* TiSiO4 (titanium orthosilicate) (F-43m, cubic): DFT (r2SCAN) net magnetic moment 0.00 μB per atom
* MoS2 (molybdenum disulphide) (F-43m, cubic): DFT (PBE) net magnetic moment 0.00 μB per atom
* YTiS3 (Cmcm): DFT (r2SCAN) net magnetic moment 0.00 μB per atom
* ZnMgBaP2 (P-3m1, trigonal): DFT (r2SCAN) net magnetic moment 0.00 μB per atom
* RuOF3 (P42/mnm): DFT (r2SCAN) net magnetic moment 0.00 μB per atom
* CsIBr (I4/mmm, tetragonal): r²SCAN+rVV10 net magnetic moment 0.00 μB per atom
* LiCaBO3 (lithium calcium borate) (P6_3/m, hexagonal): DFT (r2SCAN) net magnetic moment 0.00 μB per atom
* V2MgLuO6 (P2_1, monoclinic): r²SCAN+U (remark: the magnetic order is undecided) net magnetic moment 0.30 μB per atom
* Lu10Mn12AlC18 (I-43m): DFT (r2SCAN) net magnetic moment 0.00 μB per atom
* Al2EuH8 (I4/m, tetragonal): DFT (r2SCAN) net magnetic moment 0.64 μB per atom
* K4MoO8S (F222, orthorhombic): DFT (r2SCAN) net magnetic moment 0.00 μB per atom
* ZnLaH (P4/mmm, tetragonal): DFT (r2SCAN) net magnetic moment 0.00 μB per atom